DFT results

HgZnCu4Si2Se8 (C2, #5) | HSEsol (remark: doubtful: it includes the strain energy of another functional's geometry) | energy of mixing from Cu2HgSiSe4 and Cu2ZnSiSe4 in the I-4 structure 3.430 meV/atom